formula; theory; initial-state S-Cl bond length for the ligand that is lost [angstrom]; total Wiberg-Mayer bond order to the leaving ligand; relaxed force constant of the cleaved bond, before cleavage [N/m]; Bader charge of the leaving ligand in the reactant [e]; vertical electronic dissociation energy (unrelaxed fragments) [kJ mol⁻¹]
the gas-phase reaction SCl2 → SCl + Cl; PBE0-D3(BJ); 2.009; 0.98; 284; -0.23; 264